Relaxed structures from a DFT study of NH2 adsorbed on Ir(111) precovered with 7.8 Cl per nm²

They can include metastable forms and reference structures, such as a clean host or a free molecule. Learned potentials proposed many of the starting structures, and made any amorphous part.

A slab (Cl8H2Ir96N), relaxed in rev-vdW-DF2 with the first 64 atoms held:
107
Lattice="10.9144 0 0 -5.4572 9.4522 0 0 0 27.5" pbc="T T F"
Ir 1.364 0.788 6
Ir 4.093 0.788 6
Ir 6.822 0.788 6
Ir 9.55 0.788 6
Ir 0 3.151 6
Ir 2.729 3.151 6
Ir 5.457 3.151 6
Ir 8.186 3.151 6
Ir -1.364 5.514 6
Ir 1.364 5.514 6
Ir 4.093 5.514 6
Ir 6.822 5.514 6
Ir -2.729 7.877 6
Ir 0 7.877 6
Ir 2.729 7.877 6
Ir 5.457 7.877 6
Ir 0 0 8.228
Ir 2.729 0 8.228
Ir 5.457 0 8.228
Ir 8.186 0 8.228
Ir -1.364 2.363 8.228
Ir 1.364 2.363 8.228
Ir 4.093 2.363 8.228
Ir 6.822 2.363 8.228
Ir -2.729 4.726 8.228
Ir 0 4.726 8.228
Ir 2.729 4.726 8.228
Ir 5.457 4.726 8.228
Ir -4.093 7.089 8.228
Ir -1.364 7.089 8.228
Ir 1.364 7.089 8.228
Ir 4.093 7.089 8.228
Ir 0 1.575 10.456
Ir 2.729 1.575 10.456
Ir 5.457 1.575 10.456
Ir 8.186 1.575 10.456
Ir -1.364 3.938 10.456
Ir 1.364 3.938 10.456
Ir 4.093 3.938 10.456
Ir 6.822 3.938 10.456
Ir -2.729 6.301 10.456
Ir 0 6.301 10.456
Ir 2.729 6.301 10.456
Ir 5.457 6.301 10.456
Ir -4.093 8.665 10.456
Ir -1.364 8.665 10.456
Ir 1.364 8.665 10.456
Ir 4.093 8.665 10.456
Ir 1.364 0.788 12.684
Ir 4.093 0.788 12.684
Ir 6.822 0.788 12.684
Ir 9.55 0.788 12.684
Ir 0 3.151 12.684
Ir 2.729 3.151 12.684
Ir 5.457 3.151 12.684
Ir 8.186 3.151 12.684
Ir -1.364 5.514 12.684
Ir 1.364 5.514 12.684
Ir 4.093 5.514 12.684
Ir 6.822 5.514 12.684
Ir -2.729 7.877 12.684
Ir 0 7.877 12.684
Ir 2.729 7.877 12.684
Ir 5.457 7.877 12.684
Ir 1.378 2.345 14.944
Ir 6.817 2.346 14.947
Ir -1.358 2.366 14.865
Ir 4.099 2.369 14.895
Ir 0.023 4.723 14.907
Ir 8.175 4.721 14.906
Ir -1.358 7.092 14.907
Ir 4.099 7.084 14.902
Ir -5.437 9.439 14.883
Ir -2.733 9.432 14.892
Ir 0.014 9.433 14.891
Ir 2.717 9.439 14.882
Ir 2.74 4.712 14.961
Ir 5.459 4.713 14.962
Ir 1.372 7.065 14.955
Ir 6.821 7.064 14.954
Ir -1.353 3.912 17.03
Ir -1.356 8.642 17.034
Ir 4.098 8.686 17.001
Ir 0.03 1.576 17.059
Ir 2.711 1.555 17.063
Ir 5.494 1.554 17.066
Ir 8.177 1.577 17.056
Ir 1.354 3.924 17.135
Ir 6.855 3.922 17.14
Ir -2.723 6.295 17.09
Ir 0.012 6.296 17.093
Ir -4.092 8.634 17.148
Ir 1.388 8.634 17.143
Ir 4.106 3.872 17.164
Ir 2.771 6.307 17.158
Ir 5.434 6.308 17.156
N 4.102 6.469 18.752
Cl 4.1 0.685 18.939
Cl 9.556 0.841 18.966
Cl -1.357 6.243 19.108
H 4.099 7.349 19.282
Cl 0.881 3.703 19.396
Cl 7.311 3.71 19.404
H 4.102 5.656 19.396
Cl 4.101 3.654 19.492
Cl -4.129 8.52 19.475
Cl 1.421 8.522 19.472

A slab (Cl8H2Ir96N), relaxed in rev-vdW-DF2 with the first 64 atoms held:
107
Lattice="10.9144 0 0 -5.4572 9.4522 0 0 0 27.5" pbc="T T F"
Ir 1.364 0.788 6
Ir 4.093 0.788 6
Ir 6.822 0.788 6
Ir 9.55 0.788 6
Ir 0 3.151 6
Ir 2.729 3.151 6
Ir 5.457 3.151 6
Ir 8.186 3.151 6
Ir -1.364 5.514 6
Ir 1.364 5.514 6
Ir 4.093 5.514 6
Ir 6.822 5.514 6
Ir -2.729 7.877 6
Ir 0 7.877 6
Ir 2.729 7.877 6
Ir 5.457 7.877 6
Ir 0 0 8.228
Ir 2.729 0 8.228
Ir 5.457 0 8.228
Ir 8.186 0 8.228
Ir -1.364 2.363 8.228
Ir 1.364 2.363 8.228
Ir 4.093 2.363 8.228
Ir 6.822 2.363 8.228
Ir -2.729 4.726 8.228
Ir 0 4.726 8.228
Ir 2.729 4.726 8.228
Ir 5.457 4.726 8.228
Ir -4.093 7.089 8.228
Ir -1.364 7.089 8.228
Ir 1.364 7.089 8.228
Ir 4.093 7.089 8.228
Ir 0 1.575 10.456
Ir 2.729 1.575 10.456
Ir 5.457 1.575 10.456
Ir 8.186 1.575 10.456
Ir -1.364 3.938 10.456
Ir 1.364 3.938 10.456
Ir 4.093 3.938 10.456
Ir 6.822 3.938 10.456
Ir -2.729 6.301 10.456
Ir 0 6.301 10.456
Ir 2.729 6.301 10.456
Ir 5.457 6.301 10.456
Ir -4.093 8.665 10.456
Ir -1.364 8.665 10.456
Ir 1.364 8.665 10.456
Ir 4.093 8.665 10.456
Ir 1.364 0.788 12.684
Ir 4.093 0.788 12.684
Ir 6.822 0.788 12.684
Ir 9.55 0.788 12.684
Ir 0 3.151 12.684
Ir 2.729 3.151 12.684
Ir 5.457 3.151 12.684
Ir 8.186 3.151 12.684
Ir -1.364 5.514 12.684
Ir 1.364 5.514 12.684
Ir 4.093 5.514 12.684
Ir 6.822 5.514 12.684
Ir -2.729 7.877 12.684
Ir 0 7.877 12.684
Ir 2.729 7.877 12.684
Ir 5.457 7.877 12.684
Ir 2.748 0.019 14.901
Ir 8.185 0.002 14.9
Ir 1.356 2.347 14.9
Ir -1.348 2.351 14.891
Ir 4.096 2.366 14.928
Ir 6.816 2.352 14.891
Ir -2.701 4.73 14.875
Ir 2.72 4.721 14.884
Ir 5.482 4.713 14.894
Ir -4.08 7.1 14.891
Ir 4.111 7.079 14.919
Ir 0.005 4.708 14.956
Ir -1.349 7.079 14.954
Ir 1.37 7.066 14.951
Ir 0.006 9.436 14.961
Ir 5.458 9.43 14.951
Ir 8.175 1.552 17.035
Ir 6.82 3.916 17.023
Ir 4.149 3.968 17.047
Ir -0.043 1.516 17.128
Ir 2.711 1.619 17.103
Ir -1.332 3.927 17.076
Ir 1.368 3.878 17.142
Ir 2.736 6.243 17.073
Ir -2.71 6.285 17.076
Ir 5.513 6.338 17.065
Ir 4.079 8.641 17.101
Ir -4.056 8.688 17.089
Ir -1.361 8.678 17.1
Ir 1.37 8.656 17.107
Ir 5.45 1.573 17.161
Ir 0.017 6.266 17.162
N 2.154 2.778 18.727
Cl 8.232 3.117 18.96
Cl 3.65 5.342 19.149
Cl 6.868 6.061 19.116
Cl 2.662 8.63 19.139
Cl -2.624 8.866 19.143
H 1.448 2.316 19.331
H 2.911 3.179 19.29
Cl -0.209 1.204 19.473
Cl 5.38 1.663 19.484
Cl -0.05 6.167 19.473

A slab (Cl8H2Ir96N), relaxed in rev-vdW-DF2 with the first 64 atoms held:
107
Lattice="10.9144 0 0 -5.4572 9.4522 0 0 0 27.5" pbc="T T F"
Ir 1.364 0.788 6
Ir 4.093 0.788 6
Ir 6.822 0.788 6
Ir 9.55 0.788 6
Ir 0 3.151 6
Ir 2.729 3.151 6
Ir 5.457 3.151 6
Ir 8.186 3.151 6
Ir -1.364 5.514 6
Ir 1.364 5.514 6
Ir 4.093 5.514 6
Ir 6.822 5.514 6
Ir -2.729 7.877 6
Ir 0 7.877 6
Ir 2.729 7.877 6
Ir 5.457 7.877 6
Ir 0 0 8.228
Ir 2.729 0 8.228
Ir 5.457 0 8.228
Ir 8.186 0 8.228
Ir -1.364 2.363 8.228
Ir 1.364 2.363 8.228
Ir 4.093 2.363 8.228
Ir 6.822 2.363 8.228
Ir -2.729 4.726 8.228
Ir 0 4.726 8.228
Ir 2.729 4.726 8.228
Ir 5.457 4.726 8.228
Ir -4.093 7.089 8.228
Ir -1.364 7.089 8.228
Ir 1.364 7.089 8.228
Ir 4.093 7.089 8.228
Ir 0 1.575 10.456
Ir 2.729 1.575 10.456
Ir 5.457 1.575 10.456
Ir 8.186 1.575 10.456
Ir -1.364 3.938 10.456
Ir 1.364 3.938 10.456
Ir 4.093 3.938 10.456
Ir 6.822 3.938 10.456
Ir -2.729 6.301 10.456
Ir 0 6.301 10.456
Ir 2.729 6.301 10.456
Ir 5.457 6.301 10.456
Ir -4.093 8.665 10.456
Ir -1.364 8.665 10.456
Ir 1.364 8.665 10.456
Ir 4.093 8.665 10.456
Ir 1.364 0.788 12.684
Ir 4.093 0.788 12.684
Ir 6.822 0.788 12.684
Ir 9.55 0.788 12.684
Ir 0 3.151 12.684
Ir 2.729 3.151 12.684
Ir 5.457 3.151 12.684
Ir 8.186 3.151 12.684
Ir -1.364 5.514 12.684
Ir 1.364 5.514 12.684
Ir 4.093 5.514 12.684
Ir 6.822 5.514 12.684
Ir -2.729 7.877 12.684
Ir 0 7.877 12.684
Ir 2.729 7.877 12.684
Ir 5.457 7.877 12.684
Ir 2.72 0.008 14.95
Ir 10.909 0.005 14.947
Ir 1.363 2.348 14.9
Ir 4.113 2.351 14.896
Ir 6.833 2.371 14.89
Ir 0.009 4.721 14.867
Ir 2.741 4.735 14.9
Ir 5.446 4.729 14.95
Ir 8.179 4.726 14.911
Ir -1.368 7.095 14.911
Ir 4.085 7.091 14.947
Ir 6.817 7.092 14.867
Ir -0.001 9.439 14.89
Ir 2.759 9.435 14.911
Ir 9.544 2.366 14.958
Ir 1.359 7.093 14.958
Ir 5.46 1.574 17.027
Ir 1.359 3.941 17.011
Ir -2.756 6.317 17.027
Ir 2.747 1.574 17.085
Ir 8.203 1.603 17.07
Ir -1.348 3.941 17.085
Ir 4.103 3.923 17.085
Ir 0.006 6.286 17.085
Ir 5.461 6.292 17.083
Ir 1.349 8.635 17.07
Ir -4.083 8.666 17.083
Ir 0.019 1.604 17.157
Ir 6.827 3.945 17.159
Ir 2.713 6.271 17.157
Ir -1.368 8.656 17.159
Ir 4.071 8.677 17.176
Cl 6.851 0.77 18.96
Cl 6.656 7.184 19.037
Cl 3.318 2.81 19.099
Cl -0.853 5.218 19.092
N 4.076 8.673 19.079
Cl 0.106 1.846 19.485
Cl 6.798 3.946 19.479
Cl 2.547 6.073 19.485
Cl -1.383 8.681 19.479
H 3.631 7.913 19.613
H 4.512 9.439 19.612

A slab (Cl8H2Ir96N), relaxed in rev-vdW-DF2 with the first 64 atoms held:
107
Lattice="10.9144 0 0 -5.4572 9.4522 0 0 0 27.5" pbc="T T F"
Ir 1.364 0.788 6
Ir 4.093 0.788 6
Ir 6.822 0.788 6
Ir 9.55 0.788 6
Ir 0 3.151 6
Ir 2.729 3.151 6
Ir 5.457 3.151 6
Ir 8.186 3.151 6
Ir -1.364 5.514 6
Ir 1.364 5.514 6
Ir 4.093 5.514 6
Ir 6.822 5.514 6
Ir -2.729 7.877 6
Ir 0 7.877 6
Ir 2.729 7.877 6
Ir 5.457 7.877 6
Ir 0 0 8.228
Ir 2.729 0 8.228
Ir 5.457 0 8.228
Ir 8.186 0 8.228
Ir -1.364 2.363 8.228
Ir 1.364 2.363 8.228
Ir 4.093 2.363 8.228
Ir 6.822 2.363 8.228
Ir -2.729 4.726 8.228
Ir 0 4.726 8.228
Ir 2.729 4.726 8.228
Ir 5.457 4.726 8.228
Ir -4.093 7.089 8.228
Ir -1.364 7.089 8.228
Ir 1.364 7.089 8.228
Ir 4.093 7.089 8.228
Ir 0 1.575 10.456
Ir 2.729 1.575 10.456
Ir 5.457 1.575 10.456
Ir 8.186 1.575 10.456
Ir -1.364 3.938 10.456
Ir 1.364 3.938 10.456
Ir 4.093 3.938 10.456
Ir 6.822 3.938 10.456
Ir -2.729 6.301 10.456
Ir 0 6.301 10.456
Ir 2.729 6.301 10.456
Ir 5.457 6.301 10.456
Ir -4.093 8.665 10.456
Ir -1.364 8.665 10.456
Ir 1.364 8.665 10.456
Ir 4.093 8.665 10.456
Ir 1.364 0.788 12.684
Ir 4.093 0.788 12.684
Ir 6.822 0.788 12.684
Ir 9.55 0.788 12.684
Ir 0 3.151 12.684
Ir 2.729 3.151 12.684
Ir 5.457 3.151 12.684
Ir 8.186 3.151 12.684
Ir -1.364 5.514 12.684
Ir 1.364 5.514 12.684
Ir 4.093 5.514 12.684
Ir 6.822 5.514 12.684
Ir -2.729 7.877 12.684
Ir 0 7.877 12.684
Ir 2.729 7.877 12.684
Ir 5.457 7.877 12.684
Ir 8.187 0.01 14.928
Ir 1.377 2.358 14.869
Ir 4.087 2.354 14.917
Ir 6.807 2.372 14.883
Ir 9.547 2.362 14.865
Ir -2.727 4.737 14.933
Ir 0.012 4.736 14.88
Ir -1.36 7.07 14.947
Ir 1.396 7.093 14.911
Ir -2.723 9.42 14.886
Ir 0.002 9.437 14.852
Ir -5.456 9.451 14.931
Ir 2.742 4.732 14.952
Ir 5.457 4.727 14.956
Ir 4.083 7.089 14.962
Ir 6.819 7.079 14.964
Ir 5.447 1.542 17.039
Ir -0.009 1.582 17.027
Ir 1.398 3.912 17.04
Ir -1.342 3.971 17.032
Ir -1.329 8.641 17.046
Ir 2.733 1.528 17.065
Ir 8.162 1.604 17.068
Ir 4.093 3.846 17.128
Ir 6.821 3.925 17.102
Ir 0.063 6.297 17.082
Ir 5.454 6.305 17.143
Ir -4.072 8.658 17.104
Ir 1.375 8.689 17.051
Ir 4.09 8.752 17.129
Ir -2.727 6.29 17.162
Ir 2.796 6.325 17.383
N 4.32 6.298 18.822
Cl 0.029 3.141 18.979
Cl 0.048 9.438 19.049
Cl 2.031 0.362 19.137
Cl 7.546 2.824 19.134
Cl 1.17 6.263 19.234
H 4.314 5.44 19.4
H 4.325 7.163 19.391
Cl 4.004 3.392 19.45
Cl -2.625 6.311 19.477
Cl 3.993 9.203 19.455

A slab (Cl8H2Ir96N), relaxed in rev-vdW-DF2 with the first 64 atoms held:
107
Lattice="10.9144 0 0 -5.4572 9.4522 0 0 0 27.5" pbc="T T F"
Ir 1.364 0.788 6
Ir 4.093 0.788 6
Ir 6.822 0.788 6
Ir 9.55 0.788 6
Ir 0 3.151 6
Ir 2.729 3.151 6
Ir 5.457 3.151 6
Ir 8.186 3.151 6
Ir -1.364 5.514 6
Ir 1.364 5.514 6
Ir 4.093 5.514 6
Ir 6.822 5.514 6
Ir -2.729 7.877 6
Ir 0 7.877 6
Ir 2.729 7.877 6
Ir 5.457 7.877 6
Ir 0 0 8.228
Ir 2.729 0 8.228
Ir 5.457 0 8.228
Ir 8.186 0 8.228
Ir -1.364 2.363 8.228
Ir 1.364 2.363 8.228
Ir 4.093 2.363 8.228
Ir 6.822 2.363 8.228
Ir -2.729 4.726 8.228
Ir 0 4.726 8.228
Ir 2.729 4.726 8.228
Ir 5.457 4.726 8.228
Ir -4.093 7.089 8.228
Ir -1.364 7.089 8.228
Ir 1.364 7.089 8.228
Ir 4.093 7.089 8.228
Ir 0 1.575 10.456
Ir 2.729 1.575 10.456
Ir 5.457 1.575 10.456
Ir 8.186 1.575 10.456
Ir -1.364 3.938 10.456
Ir 1.364 3.938 10.456
Ir 4.093 3.938 10.456
Ir 6.822 3.938 10.456
Ir -2.729 6.301 10.456
Ir 0 6.301 10.456
Ir 2.729 6.301 10.456
Ir 5.457 6.301 10.456
Ir -4.093 8.665 10.456
Ir -1.364 8.665 10.456
Ir 1.364 8.665 10.456
Ir 4.093 8.665 10.456
Ir 1.364 0.788 12.684
Ir 4.093 0.788 12.684
Ir 6.822 0.788 12.684
Ir 9.55 0.788 12.684
Ir 0 3.151 12.684
Ir 2.729 3.151 12.684
Ir 5.457 3.151 12.684
Ir 8.186 3.151 12.684
Ir -1.364 5.514 12.684
Ir 1.364 5.514 12.684
Ir 4.093 5.514 12.684
Ir 6.822 5.514 12.684
Ir -2.729 7.877 12.684
Ir 0 7.877 12.684
Ir 2.729 7.877 12.684
Ir 5.457 7.877 12.684
Ir 2.742 0.029 14.886
Ir 5.47 0.001 14.947
Ir 1.349 2.355 14.881
Ir 4.118 2.365 14.881
Ir 0.016 4.711 14.896
Ir 2.732 4.736 14.887
Ir 5.44 4.739 14.934
Ir 8.181 4.713 14.889
Ir -4.082 7.071 14.905
Ir -1.353 7.094 14.878
Ir 4.105 7.067 14.938
Ir -5.441 9.439 14.928
Ir 2.762 9.435 14.909
Ir 6.828 2.36 14.956
Ir 9.545 2.357 14.96
Ir 1.357 7.096 14.954
Ir 2.727 1.575 17.029
Ir 1.335 3.93 17.037
Ir 4.083 3.951 17.039
Ir -2.719 6.287 17.016
Ir -4.01 8.69 17.041
Ir 8.205 1.546 17.112
Ir 5.44 1.581 17.134
Ir -1.365 3.905 17.087
Ir 6.818 3.943 17.101
Ir 0.001 6.304 17.071
Ir 2.663 6.283 17.149
Ir 4.153 8.605 17.091
Ir -1.35 8.671 17.089
Ir 1.379 8.665 17.113
Ir -0.007 1.557 17.159
Ir 5.45 6.29 17.37
N 4.867 7.688 18.787
Cl 2.657 3.157 18.928
Cl -1.248 5.428 19.028
Cl 7.817 0.216 19.125
Cl 6.246 4.899 19.242
Cl -2.732 8.612 19.15
H 5.596 8.171 19.324
Cl 5.236 1.633 19.45
H 4.124 7.316 19.409
Cl -0.029 1.53 19.492
Cl 2.331 6.246 19.494

A slab (Cl8Ir96), relaxed in rev-vdW-DF2 with the first 64 atoms held:
104
Lattice="10.9144 0 0 -5.4572 9.4522 0 0 0 27.5" pbc="T T F"
Ir 1.364 0.788 6
Ir 4.093 0.788 6
Ir 6.822 0.788 6
Ir 9.55 0.788 6
Ir 0 3.151 6
Ir 2.729 3.151 6
Ir 5.457 3.151 6
Ir 8.186 3.151 6
Ir -1.364 5.514 6
Ir 1.364 5.514 6
Ir 4.093 5.514 6
Ir 6.822 5.514 6
Ir -2.729 7.877 6
Ir 0 7.877 6
Ir 2.729 7.877 6
Ir 5.457 7.877 6
Ir 0 0 8.228
Ir 2.729 0 8.228
Ir 5.457 0 8.228
Ir 8.186 0 8.228
Ir -1.364 2.363 8.228
Ir 1.364 2.363 8.228
Ir 4.093 2.363 8.228
Ir 6.822 2.363 8.228
Ir -2.729 4.726 8.228
Ir 0 4.726 8.228
Ir 2.729 4.726 8.228
Ir 5.457 4.726 8.228
Ir -4.093 7.089 8.228
Ir -1.364 7.089 8.228
Ir 1.364 7.089 8.228
Ir 4.093 7.089 8.228
Ir 0 1.575 10.456
Ir 2.729 1.575 10.456
Ir 5.457 1.575 10.456
Ir 8.186 1.575 10.456
Ir -1.364 3.938 10.456
Ir 1.364 3.938 10.456
Ir 4.093 3.938 10.456
Ir 6.822 3.938 10.456
Ir -2.729 6.301 10.456
Ir 0 6.301 10.456
Ir 2.729 6.301 10.456
Ir 5.457 6.301 10.456
Ir -4.093 8.665 10.456
Ir -1.364 8.665 10.456
Ir 1.364 8.665 10.456
Ir 4.093 8.665 10.456
Ir 1.364 0.788 12.684
Ir 4.093 0.788 12.684
Ir 6.822 0.788 12.684
Ir 9.55 0.788 12.684
Ir 0 3.151 12.684
Ir 2.729 3.151 12.684
Ir 5.457 3.151 12.684
Ir 8.186 3.151 12.684
Ir -1.364 5.514 12.684
Ir 1.364 5.514 12.684
Ir 4.093 5.514 12.684
Ir 6.822 5.514 12.684
Ir -2.729 7.877 12.684
Ir 0 7.877 12.684
Ir 2.729 7.877 12.684
Ir 5.457 7.877 12.684
Ir 8.197 0.006 14.945
Ir 1.377 2.357 14.876
Ir 4.087 2.365 14.946
Ir 6.809 2.364 14.888
Ir 9.545 2.353 14.876
Ir -2.722 4.732 14.937
Ir 0.004 4.733 14.88
Ir 2.737 4.718 14.94
Ir 5.464 4.717 14.941
Ir -4.083 7.091 14.944
Ir -1.359 7.076 14.945
Ir 1.379 7.101 14.887
Ir 4.092 7.086 14.94
Ir -2.718 9.435 14.888
Ir 5.456 9.449 14.939
Ir 0.004 9.451 14.858
Ir -0.029 1.564 17.039
Ir 1.395 3.906 17.045
Ir -1.345 3.964 17.037
Ir 2.738 1.547 17.087
Ir 5.439 1.559 17.054
Ir 8.172 1.584 17.094
Ir 6.821 3.927 17.103
Ir 0.031 6.306 17.091
Ir 2.736 6.313 17.104
Ir 5.465 6.298 17.078
Ir -1.331 8.645 17.052
Ir -4.074 8.655 17.11
Ir 1.371 8.689 17.05
Ir 4.099 3.939 17.165
Ir -2.722 6.292 17.163
Ir 4.108 8.657 17.163
Cl 0.004 3.147 18.983
Cl 0.01 9.444 19.049
Cl 2.016 0.409 19.133
Cl 7.544 2.782 19.135
Cl 1.379 6.257 19.134
Cl 4.106 3.906 19.473
Cl -2.687 6.309 19.471
Cl 4.085 8.664 19.472
